DFT results

- polar Pca2_1 Hf0.5Zr0.5O2(001) slab between the N faces of two TiN(111) electrodes shorted together, 8 cation planes thick, ordered alloy, rock-salt TiN strained to fit the film, abrupt single-domain model, polarization counted from cubic fluorite, with 1 O added for each outermost cation at its top interface, polarized toward the top interface: PBEsol on r2SCAN+rVV10 geometries (remark: not checked against measurements; an electrode reconstructed; an electrode reconstructed in the reference capacitor) change in electron barrier height at the top interface relative to the stoichiometric interface -1.85 eV